Formula; Symmetry; System; Functional; Mean density of states in a window of roughly ±0.4 eV centred on E_F [states/eV per atom]
monoclinic Ru3Pt4NiAl4; Cm, No. 8; substitutional lead on the platinum site (Pb_Pt) (next to 3 Al and 5 Ru), 1 in every 12 substituted; LDA; 0.725